NiAs2O4 (P42/mbc, #135) by r2SCAN+U → max. AM spin splitting 0.16 eV, average altermagnetic spin splitting 0.024 eV, energy of the lowest non-altermagnetic order relative to the lowest altermagnetic order 3.0 meV per magnetic atom
BaMnO3 (P-6m2) by r2SCAN → max. AM spin splitting 0.05 eV, average altermagnetic spin splitting 0.006 eV, energy of the lowest non-altermagnetic order relative to the lowest altermagnetic order 5.0 meV per magnetic atom
TiRuO4 (I41/a) by r2SCAN → max. AM spin splitting 0.47 eV, average altermagnetic spin splitting 0.104 eV, energy of the lowest non-altermagnetic order relative to the lowest altermagnetic order 10.4 meV per magnetic atom
iron indium oxide FeInO3 (Pna21, #33) by r2SCAN → max. AM spin splitting 0.06 eV, average altermagnetic spin splitting 0.008 eV, energy of the lowest non-altermagnetic order relative to the lowest altermagnetic order 2.8 meV per magnetic atom
calcite-type ferric borate by r2SCAN+U → max. AM spin splitting 0.34 eV, average altermagnetic spin splitting 0.057 eV, energy of the lowest non-altermagnetic order relative to the lowest altermagnetic order 38.2 meV per magnetic atom
ε-iron(III) oxide-hydroxide by r2SCAN+U → max. AM spin splitting 0.44 eV, average altermagnetic spin splitting 0.089 eV, energy of the lowest non-altermagnetic order relative to the lowest altermagnetic order 37.8 meV per magnetic atom
TmVO3 (Pnma) by r2SCAN+U → max. AM spin splitting 0.13 eV, average altermagnetic spin splitting 0.013 eV, energy of the lowest non-altermagnetic order relative to the lowest altermagnetic order 3.5 meV per magnetic atom
strontium cobalt gallium oxide Sr2CoGaO5 (Cc, #9) by r2SCAN+U → max. AM spin splitting 0.18 eV, average altermagnetic spin splitting 0.038 eV, energy of the lowest non-altermagnetic order relative to the lowest altermagnetic order 4.1 meV per magnetic atom
chromium niobium tungsten oxide Cr4NbW2O14 (P42nm, #102) by r2SCAN+U → max. AM spin splitting 0.50 eV, average altermagnetic spin splitting 0.078 eV, energy of the lowest non-altermagnetic order relative to the lowest altermagnetic order 3.7 meV per magnetic atom
barium cobalt oxide BaCo2O4 (I41/a, #88) by r2SCAN → max. AM spin splitting 0.45 eV, average altermagnetic spin splitting 0.076 eV, energy of the lowest non-altermagnetic order relative to the lowest altermagnetic order 11.0 meV per magnetic atom